First-principles data

Cu<sub>2</sub>SiSe<sub>3</sub> (Cmc2<sub>1</sub>) was studied in r²SCAN+rVV10, where its density equals 5.31 g/cc, its decomposition energy ΔE<sub>d</sub> (compound minus competing phases) equals 21 meV/atom and its cohesive energy equals 3.87 eV atom⁻¹. Measurements on Cu2SiSe3 (β, monoclinic, Cc) find a density of 5.15 g/cm³.
Within DFT-r2SCAN, Ba<sub>3</sub>HfTi<sub>2</sub>N<sub>6</sub> (Cmce) is found to have a density of 5.75 g/cc, a decomposition energy ΔE<sub>d</sub> (compound minus competing phases) of 73 meV/atom and a cohesive energy of 5.68 eV atom⁻¹.
NaBiTeS (P2<sub>1</sub>/m) was studied in r²SCAN+rVV10, where its density equals 5.92 g/cc, its decomposition energy ΔE<sub>d</sub> (compound minus competing phases) equals 24 meV/atom and its cohesive energy equals 3.06 eV atom⁻¹.
CaLa<sub>2</sub>PdO<sub>6</sub> (P2<sub>1</sub>/c) was studied in DFT-r2SCAN, where its density equals 6.32 g/cc, its decomposition energy ΔE<sub>d</sub> (compound minus competing phases) equals -33 meV/atom and its cohesive energy equals 5.83 eV atom⁻¹.